First-principles data

Crystal, Space group, System, Theory, Remark, Result
2H-MoTe2, P63/mmc, Cr on Mo's site, DD-RSH-CAM, this charge state isn't settled, "minimum Cr–Te interatomic distance in charge state 0 2.70 angstrom; Δr(Cr) from the lattice site, q = 0 0.07 angstrom; minimum Cr–Te interatomic distance in charge state -1 2.70 angstrom; Δr(Cr) from the lattice site, q = -1 0.09 angstrom; minimum Cr–Te interatomic distance in charge state -2 2.70 angstrom; Δr(Cr) from the lattice site, q = -2 0.16 angstrom"
Mg3CdTe4, P-43m, "Cr on Mg's site, an ordered alloy", r2SCAN+rVV10, -, "minimum Cr–Te interatomic distance in charge state -1 2.76 angstrom; Δr(Cr) from the lattice site, q = -1 0.02 angstrom"